Calculated properties

Crystal, Symmetry, System, Theory, Surface energy per unit area [J/m2]
tetragonal Sc3AgZn2, P4/mmm, "(1 0 1)-oriented surface, ScZn termination above ScAg", r²SCAN, 1.6